Relaxed structures from a DFT study of these cases, among others:
- the reaction HF(g) → HF(surface, split or whole) on initially bare Ge(100), with buckled dimers (p(2×2)), after adsorbing 0.8 HF per nm²
- the removal of one surface atom as GeF(g) on initially bare Ge(100), with buckled dimers (p(2×2)), after adsorbing 0.8 HF per nm²
- the removal of one surface atom as Ge(g) on bare Ge(100), with buckled dimers (p(2×2))
- the reaction HF(g) → HF(surface, split or whole) on initially bare Ge(100), with buckled dimers (p(2×2)), after adsorbing 1.6 HF per nm²
- the removal of one surface atom as GeF(g) on initially bare Ge(100), with buckled dimers (p(2×2)), after adsorbing 1.6 HF per nm²
- the removal of one surface atom as GeF2(g) on initially bare Ge(100), with buckled dimers (p(2×2)), after adsorbing 1.6 HF per nm²
- the reaction HF(g) → HF(surface, split or whole) on initially bare Ge(100), with buckled dimers (p(2×2)), after adsorbing 3.1 HF per nm²
- the removal of one surface atom as GeF(g) on initially bare Ge(100), with buckled dimers (p(2×2)), after adsorbing 3.1 HF per nm²

They can include metastable forms and reference structures, such as a clean host or a free molecule. Learned potentials proposed many of the starting structures, and made any amorphous part.

The surface at one coverage (FGe56H17), relaxed in r2SCAN+rVV10 with the first 32 atoms held:
74
Lattice="11.3135 0 0 0 11.3135 0 0 0 29" pbc="T T F"
H 3.683 0.842 2.007
H 9.322 0.855 2
H 4.815 1.974 2.007
H 10.459 1.992 2
H 0.855 3.665 2
H 6.498 3.683 2.007
H 1.992 4.802 2
H 7.63 4.815 2.007
H 3.665 6.511 2
H 9.34 6.498 2.007
H 4.802 7.649 2
H 10.472 7.63 2.007
H 0.842 9.34 2.007
H 6.511 9.322 2
H 1.974 10.472 2.007
H 7.649 10.459 2
Ge 2.828 0 2.938
Ge 8.485 0 2.938
Ge 0 2.828 2.938
Ge 5.657 2.828 2.938
Ge 2.828 5.657 2.938
Ge 8.485 5.657 2.938
Ge 0 8.485 2.938
Ge 5.657 8.485 2.938
Ge 1.414 1.414 4.353
Ge 7.071 1.414 4.353
Ge 4.243 4.243 4.353
Ge 9.899 4.243 4.353
Ge 1.414 7.071 4.353
Ge 7.071 7.071 4.353
Ge 4.243 9.899 4.353
Ge 9.899 9.899 4.353
Ge 11.299 0.015 5.762
Ge 8.53 2.784 5.764
Ge 2.791 2.864 5.759
Ge 0.01 5.644 5.759
Ge 5.652 5.661 5.765
Ge 2.863 8.45 5.758
Ge 8.449 8.522 5.759
Ge 5.67 11.304 5.759
Ge 4.225 1.427 7.085
Ge 7.097 4.217 7.095
Ge 9.887 7.089 7.084
Ge 1.428 9.886 7.082
Ge 9.917 1.396 7.277
Ge 1.386 4.248 7.255
Ge 4.257 7.057 7.252
Ge 7.065 9.927 7.255
Ge 2.801 0.032 8.457
Ge 5.65 2.828 8.48
Ge 8.487 5.665 8.48
Ge 11.282 8.514 8.456
Ge 0.012 2.822 8.74
Ge 2.837 5.638 8.696
Ge 5.676 8.476 8.696
Ge 8.491 11.301 8.74
Ge 1.348 7.125 9.998
Ge 4.187 9.963 9.999
Ge 1.559 1.406 10.063
Ge 7.114 1.574 10.072
Ge 4.205 4.092 10.073
Ge 9.737 4.197 10.073
Ge 7.221 7.107 10.073
Ge 9.907 9.755 10.063
Ge 4.956 0.789 10.872
Ge 6.342 4.97 10.859
Ge 10.522 6.356 10.873
Ge 2.213 9.098 11.19
Ge 0.447 10.866 11.233
Ge 3.213 2.417 11.68
Ge 8.036 3.275 11.685
Ge 8.895 8.1 11.68
H 0.162 11.152 12.717
F 2.684 8.627 12.817

The surface at one coverage (F2Ge56H18), relaxed in r2SCAN+rVV10 with the first 32 atoms held:
76
Lattice="11.3135 0 0 0 11.3135 0 0 0 29" pbc="T T F"
H 3.683 0.842 2.007
H 9.322 0.855 2
H 4.815 1.974 2.007
H 10.459 1.992 2
H 0.855 3.665 2
H 6.498 3.683 2.007
H 1.992 4.802 2
H 7.63 4.815 2.007
H 3.665 6.511 2
H 9.34 6.498 2.007
H 4.802 7.649 2
H 10.472 7.63 2.007
H 0.842 9.34 2.007
H 6.511 9.322 2
H 1.974 10.472 2.007
H 7.649 10.459 2
Ge 2.828 0 2.938
Ge 8.485 0 2.938
Ge 0 2.828 2.938
Ge 5.657 2.828 2.938
Ge 2.828 5.657 2.938
Ge 8.485 5.657 2.938
Ge 0 8.485 2.938
Ge 5.657 8.485 2.938
Ge 1.414 1.414 4.353
Ge 7.071 1.414 4.353
Ge 4.243 4.243 4.353
Ge 9.899 4.243 4.353
Ge 1.414 7.071 4.353
Ge 7.071 7.071 4.353
Ge 4.243 9.899 4.353
Ge 9.899 9.899 4.353
Ge 11.295 0.017 5.761
Ge 8.521 2.792 5.762
Ge 2.799 2.854 5.757
Ge 0.007 5.645 5.76
Ge 5.649 5.668 5.761
Ge 2.857 8.46 5.757
Ge 8.449 8.522 5.761
Ge 5.676 11.296 5.761
Ge 4.233 1.42 7.085
Ge 7.085 4.225 7.091
Ge 9.886 7.089 7.09
Ge 1.423 9.894 7.085
Ge 1.396 4.241 7.243
Ge 4.261 7.072 7.243
Ge 9.899 1.392 7.267
Ge 7.071 9.921 7.267
Ge 2.828 0 8.456
Ge 5.682 2.802 8.46
Ge 8.486 5.657 8.487
Ge 11.289 8.511 8.46
Ge 11.304 2.835 8.712
Ge 2.828 5.657 8.668
Ge 5.667 8.478 8.712
Ge 8.485 0 8.754
Ge 1.463 1.331 10.003
Ge 4.308 4.194 10.004
Ge 1.349 7.12 10.004
Ge 4.194 9.982 10.003
Ge 7.063 1.561 10.057
Ge 9.736 4.188 10.084
Ge 7.235 7.126 10.083
Ge 9.907 9.752 10.057
Ge 6.443 4.967 10.879
Ge 10.528 6.347 10.88
Ge 3.407 2.243 11.202
Ge 2.25 9.07 11.201
Ge 5.204 0.507 11.258
Ge 0.453 10.807 11.258
Ge 8.057 3.211 11.689
Ge 8.914 8.103 11.688
H 5.493 0.157 12.724
H 0.164 11.157 12.724
F 2.981 2.701 12.842
F 2.677 8.612 12.841

The surface at one coverage (F4Ge56H20), relaxed in r2SCAN+rVV10 with the first 32 atoms held:
80
Lattice="11.3135 0 0 0 11.3135 0 0 0 29" pbc="T T F"
H 3.683 0.842 2.007
H 9.322 0.855 2
H 4.815 1.974 2.007
H 10.459 1.992 2
H 0.855 3.665 2
H 6.498 3.683 2.007
H 1.992 4.802 2
H 7.63 4.815 2.007
H 3.665 6.511 2
H 9.34 6.498 2.007
H 4.802 7.649 2
H 10.472 7.63 2.007
H 0.842 9.34 2.007
H 6.511 9.322 2
H 1.974 10.472 2.007
H 7.649 10.459 2
Ge 2.828 0 2.938
Ge 8.485 0 2.938
Ge 0 2.828 2.938
Ge 5.657 2.828 2.938
Ge 2.828 5.657 2.938
Ge 8.485 5.657 2.938
Ge 0 8.485 2.938
Ge 5.657 8.485 2.938
Ge 1.414 1.414 4.353
Ge 7.071 1.414 4.353
Ge 4.243 4.243 4.353
Ge 9.899 4.243 4.353
Ge 1.414 7.071 4.353
Ge 7.071 7.071 4.353
Ge 4.243 9.899 4.353
Ge 9.899 9.899 4.353
Ge 11.293 0.021 5.76
Ge 2.808 2.849 5.755
Ge 8.505 2.809 5.755
Ge 0.021 5.636 5.76
Ge 5.636 5.678 5.76
Ge 2.848 8.466 5.755
Ge 8.465 8.505 5.755
Ge 5.677 11.293 5.76
Ge 4.242 1.416 7.086
Ge 7.072 4.242 7.086
Ge 9.899 7.073 7.086
Ge 1.416 9.899 7.086
Ge 9.896 1.418 7.245
Ge 1.418 4.24 7.245
Ge 4.24 7.075 7.245
Ge 7.074 9.897 7.245
Ge 2.828 0.002 8.452
Ge 5.657 2.83 8.452
Ge 8.485 5.659 8.452
Ge 0 8.486 8.451
Ge 8.485 0.001 8.697
Ge 0 2.83 8.698
Ge 2.828 5.658 8.697
Ge 5.657 8.486 8.698
Ge 1.466 1.328 10
Ge 6.984 1.468 9.999
Ge 4.33 4.192 9.999
Ge 9.848 4.333 9.999
Ge 7.122 6.984 10
Ge 1.327 7.124 9.999
Ge 9.987 9.849 9.999
Ge 4.191 9.989 9.999
Ge 3.38 2.278 11.196
Ge 7.934 3.383 11.194
Ge 9.037 7.935 11.195
Ge 2.277 9.039 11.195
Ge 5.15 0.509 11.292
Ge 6.164 5.151 11.292
Ge 10.806 6.166 11.292
Ge 0.507 10.808 11.292
H 5.511 0.149 12.734
H 5.803 5.511 12.734
H 11.168 5.806 12.734
H 0.146 11.168 12.734
F 2.937 2.722 12.832
F 8.378 2.94 12.83
F 8.593 8.379 12.832
F 2.721 8.597 12.831

The surface at one coverage (F6Ge56H22), relaxed in r2SCAN+rVV10 with the first 32 atoms held:
84
Lattice="11.3135 0 0 0 11.3135 0 0 0 29" pbc="T T F"
H 3.683 0.842 2.007
H 9.322 0.855 2
H 4.815 1.974 2.007
H 10.459 1.992 2
H 0.855 3.665 2
H 6.498 3.683 2.007
H 1.992 4.802 2
H 7.63 4.815 2.007
H 3.665 6.511 2
H 9.34 6.498 2.007
H 4.802 7.649 2
H 10.472 7.63 2.007
H 0.842 9.34 2.007
H 6.511 9.322 2
H 1.974 10.472 2.007
H 7.649 10.459 2
Ge 2.828 0 2.938
Ge 8.485 0 2.938
Ge 0 2.828 2.938
Ge 5.657 2.828 2.938
Ge 2.828 5.657 2.938
Ge 8.485 5.657 2.938
Ge 0 8.485 2.938
Ge 5.657 8.485 2.938
Ge 1.414 1.414 4.353
Ge 7.071 1.414 4.353
Ge 4.243 4.243 4.353
Ge 9.899 4.243 4.353
Ge 1.414 7.071 4.353
Ge 7.071 7.071 4.353
Ge 4.243 9.899 4.353
Ge 9.899 9.899 4.353
Ge 8.488 2.825 5.751
Ge 2.799 2.858 5.766
Ge 0.026 5.631 5.769
Ge 5.659 5.654 5.754
Ge 2.831 8.482 5.751
Ge 8.456 8.514 5.766
Ge 0.003 11.311 5.754
Ge 5.683 11.288 5.769
Ge 4.239 1.417 7.088
Ge 7.075 4.238 7.149
Ge 9.896 7.074 7.088
Ge 1.418 9.895 7.149
Ge 9.9 1.413 7.162
Ge 4.244 7.069 7.162
Ge 1.415 4.242 7.279
Ge 7.071 9.899 7.279
Ge 2.853 0.029 8.503
Ge 5.628 2.804 8.504
Ge 8.509 5.685 8.503
Ge 11.284 8.46 8.504
Ge 8.528 0.054 8.659
Ge 11.259 2.785 8.659
Ge 2.871 5.711 8.659
Ge 5.602 8.442 8.659
Ge 1.399 1.307 9.991
Ge 7.05 1.505 9.995
Ge 4.349 4.257 9.991
Ge 9.808 4.262 9.995
Ge 7.056 6.963 9.991
Ge 1.393 7.161 9.995
Ge 4.151 9.919 9.995
Ge 10.006 9.913 9.991
F 1.419 4.237 11.084
F 7.076 9.893 11.084
Ge 2.897 2.758 11.237
Ge 8.554 8.415 11.237
Ge 7.959 3.354 11.303
Ge 6.2 5.113 11.324
Ge 0.052 5.603 11.286
Ge 2.302 9.011 11.303
Ge 0.543 10.77 11.324
Ge 5.709 11.26 11.286
F 4.22 1.436 11.599
F 9.876 7.093 11.599
H 8.355 2.958 12.732
H 5.795 5.518 12.745
H 2.698 8.614 12.732
H 0.139 11.175 12.745
H 0.111 5.544 12.805
H 5.768 11.201 12.805
F 2.684 2.971 12.943
F 8.34 8.628 12.943

The surface at one coverage (F8Ge56H24), relaxed in r2SCAN+rVV10 with the first 32 atoms held:
88
Lattice="11.3135 0 0 0 11.3135 0 0 0 29" pbc="T T F"
H 3.683 0.842 2.007
H 9.322 0.855 2
H 4.815 1.974 2.007
H 10.459 1.992 2
H 0.855 3.665 2
H 6.498 3.683 2.007
H 1.992 4.802 2
H 7.63 4.815 2.007
H 3.665 6.511 2
H 9.34 6.498 2.007
H 4.802 7.649 2
H 10.472 7.63 2.007
H 0.842 9.34 2.007
H 6.511 9.322 2
H 1.974 10.472 2.007
H 7.649 10.459 2
Ge 2.828 0 2.938
Ge 8.485 0 2.938
Ge 0 2.828 2.938
Ge 5.657 2.828 2.938
Ge 2.828 5.657 2.938
Ge 8.485 5.657 2.938
Ge 0 8.485 2.938
Ge 5.657 8.485 2.938
Ge 1.414 1.414 4.353
Ge 7.071 1.414 4.353
Ge 4.243 4.243 4.353
Ge 9.899 4.243 4.353
Ge 1.414 7.071 4.353
Ge 7.071 7.071 4.353
Ge 4.243 9.899 4.353
Ge 9.899 9.899 4.353
Ge 0.017 5.653 5.749
Ge 5.658 11.301 5.748
Ge 11.291 0.024 5.764
Ge 2.814 2.834 5.758
Ge 8.507 2.808 5.761
Ge 5.632 5.68 5.767
Ge 2.857 8.455 5.767
Ge 8.481 8.499 5.757
Ge 4.229 1.394 7.122
Ge 7.07 4.241 7.091
Ge 9.929 7.089 7.118
Ge 1.417 9.898 7.09
Ge 1.422 4.258 7.2
Ge 7.053 9.893 7.192
Ge 9.901 1.421 7.26
Ge 4.234 7.061 7.279
Ge 8.499 5.657 8.447
Ge 5.649 2.829 8.462
Ge 0.045 8.508 8.511
Ge 2.798 11.282 8.507
Ge 0.013 2.891 8.67
Ge 2.8 5.622 8.716
Ge 5.674 8.506 8.687
Ge 8.427 11.307 8.651
Ge 9.852 9.791 9.949
Ge 1.529 1.459 9.975
Ge 6.989 1.481 9.993
Ge 4.286 4.137 10.028
Ge 9.833 4.335 10.009
Ge 7.165 7.018 9.979
Ge 4.231 10.008 10.029
Ge 1.297 7.069 10.055
Ge 6.247 5.073 11.139
Ge 8.01 3.302 11.249
Ge 0.065 11.24 11.152
Ge 5.157 0.544 11.31
Ge 3.387 2.29 11.338
Ge 10.74 6.181 11.336
Ge 8.989 7.945 11.299
Ge 2.994 8.317 11.299
F 4.32 7.119 11.354
F 1.163 10.132 11.983
F 2.317 5.187 12.224
F 10.57 0.722 12.477
H 5.557 0.138 12.732
H 8.338 2.971 12.707
H 8.575 8.38 12.708
H 2.985 2.625 12.772
H 11.066 5.819 12.783
F 5.977 5.415 12.895
F 2.823 8.438 13.015
H 2.496 5.485 13.119
H 5.402 6.505 13.741
F 4.98 7.097 14.368
F 2.8 5.96 14.514
H 3.592 6.509 14.496
